At the DFT (r2SCAN) level, a C–Mg defect pair (C_O–Mg_Hf) in monoclinic HfO2 (charge -2, at a 3-fold site of O, C1 symmetry, atom: the defect's C, with 1 O and 3 Hf as neighbours) shows an ω_E (stiffest axis, all other atoms clamped) of 752 cm⁻¹, a second-highest vibrational wavenumber from the single-atom partial Hessian (all other atoms frozen) of 493 cm⁻¹ and an Einstein wavenumber along the softest principal axis (all other atoms fixed) of 443 cm⁻¹.
At the HSE06 at r2SCAN's lattice level, a native Si interstitial (Si_i) in diamond cubic Si in No. 227 (charge 0, Cs but nearly C2v symmetry, atom: the defect's Si, with 6 Si as neighbours) (remark: the structure may be metastable in r2SCAN) shows a highest single-atom vibrational wavenumber in a 64-site cell with one k-point and all other atoms frozen of 384 cm⁻¹.
At the DFT (r2SCAN) level, a Si–O defect pair (Si_C–O_i) in 4H-SiC (4H polytype, charge +2, C1 symmetry, atom: the defect's O, with 3 Si as neighbours) shows an ω_E (stiffest axis, all other atoms clamped) of 747 cm⁻¹, a second-highest vibrational wavenumber from the single-atom partial Hessian (all other atoms frozen) of 608 cm⁻¹ and an Einstein wavenumber along the softest principal axis (all other atoms fixed) of 327 cm⁻¹.
At the DFT (r2SCAN) level, Si on Al's site next to interstitial H in alpha-Al2O3 in R-3c (charge -1, C3 symmetry, atom: the defect's Si, with 1 H and 3 O as neighbours) shows an ω_E (stiffest axis, all other atoms clamped) of 571 cm⁻¹, a second-highest vibrational wavenumber from the single-atom partial Hessian (all other atoms frozen) of 447 cm⁻¹ and an Einstein wavenumber along the softest principal axis (all other atoms fixed) of 447 cm⁻¹.
At the DFT (r2SCAN) level, a Si–N defect pair (Si_Ga–N_i) in wurtzite GaN in No. 186 (charge 0, Cs symmetry, atom: the defect's Si, with 4 N as neighbours) shows an ω_E (stiffest axis, all other atoms clamped) of 653 cm⁻¹, a second-highest vibrational wavenumber from the single-atom partial Hessian (all other atoms frozen) of 545 cm⁻¹ and an Einstein wavenumber along the softest principal axis (all other atoms fixed) of 509 cm⁻¹.
According to DFT (r2SCAN), Zr on Si's site next to interstitial O in alpha-quartz SiO2 in P3221 (charge -2, C1 symmetry, atom: the defect's O, with 1 Si and 1 Zr as neighbours) (remark: further local modes may be missing) has an ω_E (stiffest axis, all other atoms clamped) of 806 cm⁻¹, a second-highest vibrational wavenumber from the single-atom partial Hessian (all other atoms frozen) of 398 cm⁻¹ and an Einstein wavenumber along the softest principal axis (all other atoms fixed) of 319 cm⁻¹.
According to RPBE at r2SCAN's lattice, a Ge–O defect pair (Ge_Si–O_N) in β-Si3N4 (charge -1, Cs symmetry, atom: the defect's O, with 2 Si as neighbours) has an ω_E (stiffest axis, all other atoms clamped) of 872 cm⁻¹.